DFT results

formula	space group	case	functional	remark	result
a-HfO2 with OH coverage of 6.7 nm⁻²	-	Al atom (bonded to O and 2 C, and to O of the surface) of intact adsorbed AlMe2(OiPr), adsorbed at a surface density of 0.84 × 10¹⁴ per cm²	PBEsol ΔSCF on r2SCAN+rVV10 geometries	not checked against measurements; one small patch, and a learned potential made the glass	Al 2p3/2 CLS (ref. Al bonded to O and 2 C in gas-phase DMAI) -2.07 eV
gas-phase dissociative ionization e⁻ + c-C4F8 → c-C4F7⁺ + F + 2 e⁻	-	parent molecule: octafluorocyclobutane	ωB97M-V//ωB97X-D3(BJ)	-	thermodynamic threshold (T = 0 K) 14.93 eV
amorphous In-Ga-Zn oxide (In:Ga:Zn = 2:1:2)	-	Ga atom (bonded to 4 O at 1.82 to 1.90 Å), defect-free, quenched sample 1	r2SCAN with semicore states	such values missed their lab check; a learned potential made the glass	C_Q (e²qQ/h) of ⁷¹Ga 19.2 MHz
free-standing monolayer TiS3	-	-	r2SCAN+rVV10	such values missed their lab check	vacuum-referenced valence band maximum -5.59 eV
C	Fd-3m	under a constant hydrostatic tension of 2 GPa, in tension along [100], other stresses relaxed, stress and strain counted from the hydrostatic state	r2SCAN	not checked against measurements	ideal tensile strength (first maximum of the true stress) 209.5 GPa; engineering tensile strain at peak stress 37.5 %
pristine TiN (100) facet	-	surface Ti atom (bonded to 5 N, and to O of the adsorbate; level with the adsorbate-free surface's top heavy atom; one of 2 alike) beside reacted tBuCOOH (split into C5H9O2 (on Ti) and H (on Ti)), adsorbed at a surface density of 0.86 × 10¹⁴ per cm²	r2SCAN ΔSCF on r2SCAN+rVV10 geometries	its lab check passed, but had no case like this; its calibration, in a metal, may not carry over; other products may be lower	titanium 2p3/2 electron binding energy below the Fermi level after calibration against a single experimental peak 455.14 eV
Ba-doped polar orthorhombic HfO2 (Pca2₁) with Ba on 3.12% of cation sites and charge-compensating vacancies on 1.56% of O sites	-	epitaxially strained to the (111) plane of the polar phase at -1% biaxial strain, in its own lowest-energy orientation, single Hf31BaO63 SQS	r2SCAN	not checked against measurements	smallest of the three pseudocubic lattice parameters 5.015 Å; length of the middle pseudocubic axis 5.067 Å; longest pseudocubic lattice parameter 5.244 Å
aqueous H2O2 oxidation of the Si–H bond in the SiGe model cluster SiH(GeH3)F–H	-	explicit solvation by 3 extra waters, 1 molar etchant, oxidation in more than one elementary step	r2SCAN-D4/SMD//B3LYP-D4	this method missed its lab check; in ωB97M-V/SMD it lies below a neighboring minimum, so is no barrier from that side	Gibbs energy of activation for TS1 measured from the separated reactants (Si-O formation and H transfer, 25 °C) 22.7 kJ mol⁻¹
one Mo atom on free-standing monolayer 1H-MoSe2 with a vacancy of one Mo and all its six Se neighbours	-	as adsorbed, periodic sheet model with 74 atoms	HSE06+rVV10 on r2SCAN+rVV10 geometries	-	highest occupied molecular orbital (HOMO) energy with respect to the vacuum on the atom's side of the sheet -5.65 eV; LUMO energy relative to the vacuum level on the atom's side -4.59 eV
gaseous TiCl3(OH)	-	name: trichloro(hydroxo)titanium	ωB97M-V//ωB97X-D3(BJ)	-	titanium 3d content of the orbital containing the added electron in the relaxed negative ion 74 %; chlorine 3p content of the orbital containing the added electron in the relaxed negative ion 16 %; excess-electron MO fraction outside the free atoms' occupied AO shells (optimized anion) 9 %; r_rms of the extra electron's orbital in the relaxed anion 1.3 Å
In2O3 in the amorphous phase	-	O atom (bonded to 3 In at 2.11 to 2.19 Å), quenched structure 2, no defects	LAK on r2SCAN geometries	such values missed their lab check; a learned potential made the glass	NQCC C_Q for ¹⁷O 3.78 MHz
O vacancy with added N near the interface of orthorhombic Hf0.5Zr0.5O2(100) on amorphous SiO2	-	in orthorhombic Hf0.5Zr0.5O2, 0.7 Å from interface 1	HSE06	one site in one model; its depth differs with its charge; this method missed its lab check	14N isotropic hyperfine interaction at the main spin-bearing atom, charge state +4 45.2 MHz